DFT results

1. (001) TlMnCl₃ surface [Pnma], 21.7 Å thick layer: HSE12s magnetic moment per atom 1.0 μB/atom
2. NbMo₃Se₇Te [P1], W_Mo center (next to 5 Se and 1 Te), 1 of 6 replaced: PET-OMAD-S (machine-learned potential) (remark: doubtful: it includes the strain energy of another functional's geometry) substitutional energy 0.4 eV